Simulation summary

compound & case & theory & remark & infrared intensity (per cell, field normal to the surface) [km/mol] \\
\hline
low-cristobalite SiO$_{2}$(101) (single-silanol coverage: 4.9 nm⁻²) & band of the O-H stretch of OH bonded to Hf (one mode per cell) at the reacting site after the step Hf-O-H* + Zr(NMe2)4 → Hf-O-Zr(NMe2)3* + HNMe2 (earlier: HfCl4 binds at O-H and loses Cl as HCl, then H2O replaces the grafted group's Cl with OH, releasing HCl (three times)), cell area 1.6 nm² & r²SCAN+rVV10 & not checked against measurements; the product may have lower forms & 13 \\